| crystal | case | method | remark | result |
|---|---|---|---|---|
| amorphous InGaZnO_x (In/Ga/Zn molar ratio 2/2/1) | Ga atom (neighbours O at 1.87, 1.88, 1.88 and 1.88 Å; H at 1.92 Å; nearest metal Zn at 3.02 Å; 1.92 Å from the defect) at interstitial H (charge 0; as H on metal; nearest metals Zn at 1.7 Å, Ga at 1.9 Å, In at 2.9 Å, Ga at 3.1 Å and In at 3.1 Å) | LAK on r2SCAN geometries | a learned potential made the glass; the structure isn't a minimum in HSE06; this form is never the stable one in HSE06 | net s spin on the atom (in its PAW sphere) -0.005 electrons; net p spin on the atom (in its PAW sphere) -0.003 electrons; net d spin on the atom (in its PAW sphere) 0.010 electrons |
| reaction Ru(C2H5)Cp(CO)2* → Ru(C2H5)Cp(CO)* + CO* on Ru(0001) | - | rev-vdW-DF2 | this method puts whole depositions too far uphill | reaction energy (each species adsorbed separately) -0.58 eV |